Calculated properties

| Formula | Symmetry | Case | Functional | Remark | Result |
|---|---|---|---|---|---|
| loss of one H atom from adsorbed C2H5 to the surface, forming CH3CH* and H*, on Si-terminated WSi2(112) in the tetragonal phase | - | - | harmonic transition-state theory on rev-vdW-DF2 | this method missed its lab check on barriers; the barrier may be too low, as DFT didn't follow the whole path | log10(k_f/s⁻¹) at 200 °C -2.5; log10(k_f/s⁻¹) at 300 °C 0.1; log10(k_f/s⁻¹) at 400 °C 2.0 |
| AlN(0001), with NH2 on three in four of the top Al atoms and NH3 on the rest, carrying the product of N-H* + RuO4 → N-RuO3(OH)* | - | reaction RuO3(OH)* + H2 → RuHO2(OH)2*, 10 Pa gas pressure, 1.00 nm² cell | transition-state theory on optB88-vdW//r2SCAN+rVV10 | not checked against measurements; other bonds change too; the polar slab has an unscreened field; the product can fall back, so it assumes a further step that takes 1 s; the reference surface relaxed to a lower form; the surface rearranged as it relaxed; with estimated vibrations | log10 of the net turnover frequency in s⁻¹ at 150 °C, neglecting competing reactions -21.0; log10 of the net turnover frequency in s⁻¹ at 250 °C, neglecting competing reactions -18.0; log10 of the net turnover frequency in s⁻¹ at 350 °C, neglecting competing reactions -16.8; log10 of the net turnover frequency in s⁻¹ at 450 °C, neglecting competing reactions -15.9 |
| Mg-Ta co-doped wurtzite AlN with 16.7% Mg and 8.33% Ta on the cation sites | - | (0001) film, +2% biaxial strain, one Al36Mg8Ta4N48 SQS | r2SCAN | not checked against measurements | unit-cell edge length a 3.247 angstrom; cell parameter c 4.949 angstrom |
| RhAl(110) / SiO2(0001) α-quartz (O-terminated) coincidence interface containing interstitial N | - | one impurity atom per 1.25 nm², near-coincidence match of 10:6 surface cells, in-plane rotation 0°, misfit accommodated by straining SiO2 0.9% and -1.1% | RPBE | the same calculation in r2SCAN missed its lab check; an idealized interface, with no sites tried inside the SiO2; the partner has distorted; the conductor would break within itself first; the fracture surfaces are metastable; the bare oxygen-rich face may have a lower form | change in ideal work of separation per segregant atom, Rice-Wang thermodynamic model, segregant on the RhAl fracture surface (negative if embrittling) -0.23 eV |
| α-AlF3(01-12) with an added AlF3 monomer | - | ligand transfer F* + Si(CH3)4 → CH3* + SiF(CH3)3, which hands CH3 to the added Al atom (originally bonded to 5 F), 1.92 nm² surface cell | RPBE//r2SCAN+rVV10 | not checked against measurements | adsorption energy of the unreacted molecule (negative = exothermic) 0.17 eV; reaction energy from the separated reactants to the adsorbed products, before desorption -0.19 eV; E_rxn for the most stable form of the surface found, isolated reactants to isolated products 0.13 eV |
| InGaZnO4 | #10 | P substituting for O (P(O)), ordered Ga/Zn rows, defect charge +1, site: O, nearest neighbors: 2 × Ga at 1.90 Å, 2 × Zn at 1.99–2.34 Å | r2SCAN | such values missed their lab check, which had only other elements | initial-state shift in Zn 2p core-electron binding energy (ΔCEBE) from its perfect-crystal value, for a single atom 2.1 Å from the defect center 1.24 eV; initial-state Ga 2p BE shift vs. the perfect crystal (avg. of 2 atoms, 2.3 Å from defect center) 0.28 eV; initial-state shift in Zn 2p core-electron binding energy (ΔCEBE) from its perfect-crystal value, for a single atom 3.1 Å from the defect center 0.70 eV; initial-state shift in In 3d core-electron binding energy (ΔCEBE) from its perfect-crystal value, for a single atom 3.1 Å from the defect center 0.41 eV; initial-state In 3d BE shift vs. the perfect crystal (avg. of 2 atoms, 3.9 Å from defect center) 0.70 eV; initial-state shift in Ga 2p core-electron binding energy (ΔCEBE) from its perfect-crystal value, for a single atom 4.3 Å from the defect center 0.52 eV |
| the gas-phase ion-pair formation e⁻ + CF3CHO → CF3CO⁺ + H⁻ + e⁻ | - | parent molecule: trifluoroacetaldehyde | ωB97M-V//ωB97X-D3(BJ) | not checked against measurements | E_th (thermochemical, 0 K) 11.68 eV |
| Nb_W defect in a free-standing 2H-WS2 monolayer | - | - | r2SCAN+rVV10 | depends on the cell's size; such values missed their lab check | (+/0) thermodynamic transition level above the valence band edge -0.28 eV; (+/0) thermodynamic transition level below the conduction band edge 2.25 eV; (+1/0) charge transition level relative to the vacuum level -6.23 eV |
| dissociation of adsorbed AlH(CH3)2 into adsorbed Al(CH3)2 and H on CO-precovered Al/Ni-terminated NiAl(110) (8.5 CO/nm²) | - | surface cell area 0.94 nm² | r2SCAN+rVV10//rev-vdW-DF2 | the same calculation in rev-vdW-DF2 missed its lab check on clean surfaces' barriers; any barrier to entering the layer is left out | transition-state energy relative to the gas-phase reactant -0.79 eV |
| AlF-covered Al-terminated γ-TiAl(110) | - | surface cell area 1.37 nm² | r2SCAN+rVV10//rev-vdW-DF2 | not checked against measurements; lies above a mixture of thinner and denser layers in rev-vdW-DF2; the slab's lower magnetic state isn't used | adsorption energy per adsorbate averaged over the adlayer, 6.6 per square nanometre, negative if bound -2.58 eV |
| the reaction CH3CH2CH2* → CH3CH2CH* + H* on Ru(0001) | - | - | RPBE//rev-vdW-DF2 | not checked against measurements | reaction energy for separately adsorbed reactants and products -0.56 eV |
| 4H-SiC | #186 | diffusion of interstitial F, path: the lowest for long-range travel within one plane, charge -1 | HSE06 | a rival form or path lies close; not checked against measurements | migration volume (positive if pressure raises the barrier) 5.0 Å^3; strain derivative of the migration barrier for biaxial strain in the (001) plane (tensile positive) 89 meV/%; minimum strain derivative of the migration barrier over orientations, uniaxial stress along [100] (tensile strain positive) 31 meV/%; max. dE_m/dε over orientations (uniaxial stress ∥ [100], tensile ε > 0) 45 meV/% |
| gas-phase DI channel e⁻ + CF3CF=CHF → 2e⁻ + CF3CFCH + F⁺ | - | parent molecule: (Z)-1,2,3,3,3-pentafluoropropene | B2GP-PLYP-D3(BJ)//ωB97X-D3(BJ) | this method's mean absolute error is over its lab check's limit | E_th (thermochemical, 0 K) 22.54 eV |
| Er-doped m-Hf0.5Zr0.5O2 (P21/c), 18.8 cat% Er, with 4.69% compensating O vacancies | - | fully relaxed, single Hf13Zr13Er6O61 SQS | PBEsol | - | mean static dielectric constant at fixed strain 18.3; lowest eigenvalue of the clamped static dielectric tensor 16.2; intermediate principal clamped static permittivity ε^S 18.8; highest principal static relative permittivity at constant strain 20.0 |
| amorphous SiO2 with 4.1×10¹⁴ OH/cm² | - | reaction [C4H11O2Si]* + Ru(tmm)(CO)3 → [C4H11O2Si]Ru(tmm)(CO)2* + CO (Ru(tmm)(CO)3 = tricarbonyl(trimethylenemethane)ruthenium) at a full inhibitor layer of butyltrihydroxysilane (bound by Si(nBu)(OH)3 + H* → SiC4H11O2* + H2O; 2.8 per nm²), less one molecule per cell,, 1.45 nm² supercell | HSE06-D3(BJ)//r2SCAN+rVV10 | not checked against measurements; from a constrained structure, not a true saddle; one patch of a glass that a learned potential made; the slab has a lower form | transition-state energy relative to the separated reactants 1.27 eV; transition-state energy relative to the adsorbed state 1.93 eV |
| complexation reaction [Sn(OH)4(H2O)2] + H2O2 ⇌ [Sn(HO2)(OH)3(H2O)2] + H2O in aqueous medium | - | ligand, in any protonation state: peroxide | LC-ωPBE-D3(BJ)/SMD//B3LYP-D4 with no outer waters | not checked against measurements, and ωB97M-V/SMD's mean absolute error on binding constants is 8.1 log units | log10 equilibrium constant (25 °C) -1.5 |
| clean Mo(110) surface | - | reaction MoO2Cl2 → MoOCl2* + O* at a full inhibitor layer of butanal (bound by butanal → C4H7O* + ½ H2; 5.9 per nm²), less one molecule per cell,, 10 Pa gas pressure, 1.54 nm² cell | transition-state theory on r2SCAN+rVV10 | not checked against measurements; a higher saddle may lie on the way; the adsorbed precursor is ionized, so this holds only at about one per cell; the inhibitors move aside, over an unknown barrier; with estimated vibrations | log10 of the net turnover frequency in s⁻¹ at 250 °C, neglecting competing reactions 4.2; log10 of the net turnover frequency in s⁻¹ at 400 °C, neglecting competing reactions 4.2; log10 of the net turnover frequency in s⁻¹ at 550 °C, neglecting competing reactions 4.1 |
| Ti(CH3)Cl3 + SiI3 → Ti(CH3)Cl2 + SiClI3 reaction with all species adsorbed on Si-terminated TiSi2(111) in the C54 structure | - | - | harmonic transition-state theory on RPBE//rev-vdW-DF2 | close to its periodic image, so may depend on the cell's size; further bonds break past the saddle | lg(k_f/s⁻¹) at 200 °C, site-normalised, unit coverages -1.1; lg(k_f/s⁻¹) at 300 °C, site-normalised, unit coverages 1.4; lg(k_f/s⁻¹) at 400 °C, site-normalised, unit coverages 3.2 |
| amorphous phase of In-Ga-Zn-O with 4:2:3 cation stoichiometry | - | O atom (neighbours Ga at 1.90 Å (which has 5 O), Ga at 1.93 Å (5 O), Zn at 1.95 Å (4 O), In at 2.28 Å (6 O)), quenched, defect-free, sample ID 1, 1 eV broadening applied, energy calibrant: measured ZnO peak | r2SCAN with a full core hole | not checked against measurements; a learned potential made the glass | O K-edge absorption intensity at the top of peak 1 of 2 (as a cross section) 1.18 Mb; σ_peak (O K-edge, 2nd of 2 peaks) 0.98 Mb |
| H_i in a-In-Ga-O (In:Ga = 1:1) | - | - | r2SCAN | a learned potential made the glass; not checked against measurements; the RPA puts such levels lower in energy | standard deviation of ε(+1/-1) across sites (hydride only for q = -1) 0.15 eV |
| Au_4 on clean Ta-terminated θ-TaN(0001) | - | lowest-energy isomer identified, without surface reaction | r2SCAN+rVV10 | this method missed its lab check; the program warned about an electronic state; the slab's magnetism may be an artefact | energy gain per atom on clustering of isolated adatoms (positive if clustering is favorable) -0.05 eV; E_detach (one atom to an isolated adatom) -0.08 eV; formation energy per metal atom (reference: bulk metal) -0.86 eV; cohesive energy per atom of the adsorbed cluster, including its bonding to the surface, vs. free atoms (positive = bound) 4.68 eV; energy to split into supported clusters of 2 and 2 atoms -0.01 eV |
| monoclinic Ga2O3 | - | diffusion of interstitial F, path: the lowest for long-range travel along one line, charge -1 | r2SCAN | not checked against measurements | lowest principal value of the migration dipole tensor, P_saddle − ⟨P_ground⟩ with the ground state averaged over its orientations (positive when it dilates the lattice) -7.8 eV; middle eigenvalue of ΔP = P_saddle − ⟨P_ground state⟩, with ⟨ ⟩ the average over orientations (positive for lattice expansion) -0.4 eV; largest principal value of the saddle-point elastic dipole tensor relative to the orientationally averaged ground-state dipole tensor (positive for lattice expansion) 3.3 eV |
| dissociation of GeClBr2 into GeClBr and Br in the gas phase | - | - | PBE0-D3(BJ)//ωB97X-D3(BJ) | not checked against measurements | energy required to break the bond at T = 0 K 1.57 eV |
| gas-phase reaction SnMe3(NMe2) → SnHMe3 + MeN=CH2 | - | - | transition-state theory on ωB97M-V//PBE0-D3(BJ) | not checked against measurements | log10 of the HPL rate constant k∞ in s⁻¹ at 200 °C -15.2; log10 of the HPL rate constant k∞ in s⁻¹ at 300 °C -10.2; log10 of the HPL rate constant k∞ in s⁻¹ at 400 °C -6.7 |
| gas-phase dissociative ionization e⁻ + AlMe(iPr) → AlMe⁺ + iPr + 2 e⁻ | - | - | r2SCAN-D4//ωB97X-D3(BJ) | not checked against measurements | E_th (thermochemical, 0 K) 9.04 eV |
| Ta2N | #164 | - | HSE06 | not checked against measurements | a-axis ρ₀λ figure of merit in the constant-mean-free-path approximation 12.1 ×10⁻¹⁶ Ω m²; product of bulk resistivity and electron mean free path for current along c, with constant mean free path 7.45 ×10⁻¹⁶ Ω m²; directionally averaged resistivity–mean free path product, constant-λ approximation 10.0 ×10⁻¹⁶ Ω m² |
| clean Ir(111) surface | - | intact adsorbed SiMe3(NMe2), coverage = 0.98/nm2 | r2SCAN on r2SCAN+rVV10 geometries | - | work function with the adsorbate present 3.98 eV |
| clean (100)-oriented TiN surface | - | reaction [Cl]* + Ru(EtCp)2 → EtCp* + [Cl]Ru(EtCp) (Ru(EtCp)2 = bis(ethylcyclopentadienyl)ruthenium) at a full inhibitor layer of dichlorodimethylsilane (bound by SiMe2Cl2 → SiC2H6Cl* + Cl*; 1.7 per nm²), less one molecule per cell,, 1.78 nm² supercell | r2SCAN+rVV10 | not checked against measurements | transition-state energy relative to the separated reactants 0.92 eV; transition-state energy relative to the adsorbed state 2.31 eV; E(separated products) − E(separated reactants) 2.70 eV |
| monoclinic HfO2 | - | Ni substituting for Hf (Ni(Hf)) | DD-RSH-CAM | less sure for a partly filled d or f shell; the carriers may be the host's own; a charge may not be stable; this method missed its lab check | (2+/+) thermodynamic transition level above the valence band edge 1.04 eV; (2+/+) thermodynamic transition level below the conduction band edge 5.74 eV |
| one Mo atom replacing one Si atom 1.9 Å under the Si-terminated (10-12) face of TaSi2 | - | - | RPBE on rescaled rev-vdW-DF2 geometries | the same calculation in rev-vdW-DF2 missed its lab check on pure metals | Mo-for-Si substitution energy vs. solid molybdenum and silicon 1.77 eV; solute segregation energy (zero at the corresponding site 4.2 Å deep, negative where this site is more stable) -0.28 eV |
| Al2O3/Al0.25Ga0.75N(0001) | - | O vacancy (charge 0; 4.8 Å into the amorphous Al2O3 from the interface at the Ga face (0001) of Al0.25Ga0.75N; nearest its centre are Al at 1.5 Å, Al at 1.7 Å and Al at 1.9 Å) in a stack | PBEsol on HSE06 geometries | atoms' shifts narrowly missed their lab check; one small model of the interface; the glass has partly ordered; atoms move off their sites | initial-state Al 2p BE with the defect minus that without it, for one atom 1.5 Å from the defect center 0.15 eV; initial-state Al 2p BE with the defect minus that without it, for one atom 1.7 Å from the defect center -0.32 eV; initial-state Al 2p BE with the defect minus that without it, for one atom 1.9 Å from the defect center -0.45 eV; initial-state O 1s BE with the defect minus that without it, for one atom 2.0 Å from the defect center 0.89 eV; initial-state O 1s BE with the defect minus that without it, for one atom 2.4 Å from the defect center 0.14 eV; initial-state Al 2p BE with the defect minus that without it, for one atom 2.8 Å from the defect center 0.10 eV |
| Ta5N6 | #193 | - | rev-vdW-DF2 | not checked against measurements | enthalpy of formation at 298 K from solid Ta and N2 gas at 1 bar (harmonic approximation) -1.273 eV atom⁻¹ |